Simulation summary

At the HSE level, an O vacancy (charge +1; the missing O was bonded to 2 In and 1 Ga; nearest metals In at 2.1 Å, In at 2.2 Å, Ga at 3.0 Å, In at 3.2 Å and Ga at 3.5 Å) in amorphous InGaZnO4 (remark: not checked against measurements; a learned potential made the glass; it may ionize in a larger cell) shows an energy relative to the mean of the two neighbouring charge states (positive if this form is never stable) of 0.35 eV. At the HSE level, an O vacancy holding one H (charge 0; as H on metal; the missing O was bonded to 3 Ga; nearest metals Ga at 1.8 Å, Ga at 2.0 Å, Ga at 2.3 Å, In at 2.9 Å and Zn at 3.1 Å) in amorphous phase of In-Ga-Zn-O with 1:4:1 cation stoichiometry (remark: not checked against measurements; a learned potential made the glass; the structure isn't a minimum in HSE06) shows an energy relative to the mean of the two neighbouring charge states (positive if this form is never stable) of 1.19 eV. According to HSE, an O vacancy holding one H (charge 0; as H on metal; the missing O was bonded to 2 In and 2 Zn; nearest metals In at 1.9 Å, Zn at 2.0 Å, Zn at 2.2 Å, In at 2.7 Å and Zn at 3.5 Å) in amorphous phase of In-Ga-Zn-O with 1:1:2 cation stoichiometry (remark: not checked against measurements; a learned potential made the glass) has an energy relative to the mean of the two neighbouring charge states (positive if this form is never stable) of 0.89 eV. According to HSE, an O vacancy (charge +1; the missing O was bonded to 2 In, 1 Ga and 1 Zn; nearest metals In at 1.9 Å, Zn at 2.2 Å, In at 2.4 Å, Ga at 2.6 Å and Ga at 3.7 Å) in amorphous phase of In-Ga-Zn-O with 2:3:1 cation stoichiometry (remark: not checked against measurements; a learned potential made the glass; it may ionize in a larger cell) has an energy relative to the mean of the two neighbouring charge states (positive if this form is never stable) of 0.17 eV. At the HSE level, an O vacancy (charge +1; the missing O was bonded to 1 In, 1 Ga and 2 Zn; nearest metals Ga at 1.7 Å, Zn at 1.8 Å, Zn at 2.0 Å, In at 2.6 Å and Zn at 3.3 Å) in amorphous In-Ga-Zn oxide (In:Ga:Zn = 5:1:6) (remark: not checked against measurements; a learned potential made the glass) shows an energy relative to the mean of the two neighbouring charge states (positive if this form is never stable) of 1.12 eV. At the HSE level, an O vacancy (charge +1; the missing O was bonded to 1 In and 3 Zn; nearest metals Zn at 1.9 Å, Zn at 2.5 Å, In at 2.5 Å, Zn at 2.7 Å and Zn at 3.0 Å) in amorphous In-Zn-O with In:Zn = 1:2 (remark: not checked against measurements; a learned potential made the glass) shows an energy relative to the mean of the two neighbouring charge states (positive if this form is never stable) of 0.65 eV. According to HSE, an O vacancy (charge +1; the missing O was bonded to 2 Ga and 1 Zn; nearest metals Ga at 1.7 Å, Ga at 1.8 Å, Zn at 2.6 Å, Zn at 3.2 Å and Ga at 3.3 Å) in amorphous phase of In-Ga-Zn-O with 1:3:6 cation stoichiometry (remark: not checked against measurements; a learned potential made the glass) has an energy relative to the mean of the two neighbouring charge states (positive if this form is never stable) of 0.87 eV. According to HSE, an O vacancy holding one H (charge 0; as H on metal; the missing O was bonded to 2 Ga and 1 Zn; nearest metals Zn at 1.4 Å, Ga at 1.9 Å, Ga at 2.3 Å, Zn at 3.1 Å and Zn at 3.7 Å) in amorphous phase of In-Ga-Zn-O with 1:3:2 cation stoichiometry (remark: not checked against measurements; a learned potential made the glass) has an energy relative to the mean of the two neighbouring charge states (positive if this form is never stable) of 1.20 eV. According to HSE, an O vacancy (charge +1; the missing O was bonded to 3 Ga; nearest metals Ga at 1.6 Å, Ga at 1.9 Å, Ga at 2.1 Å, Zn at 3.2 Å and Ga at 3.2 Å) in amorphous Ga-Zn-O with Ga:Zn = 2:1 (remark: not checked against measurements; a learned potential made the glass) has an energy relative to the mean of the two neighbouring charge states (positive if this form is never stable) of 0.97 eV. According to HSE, an O vacancy (charge +1; the missing O was bonded to 1 In and 2 Ga; nearest metals Ga at 1.8 Å, In at 2.0 Å, Ga at 2.5 Å, Ga at 3.4 Å and Ga at 3.5 Å) in amorphous In-Ga-O with In:Ga = 1:5 (remark: not checked against measurements; a learned potential made the glass) has an energy relative to the mean of the two neighbouring charge states (positive if this form is never stable) of -0.10 eV.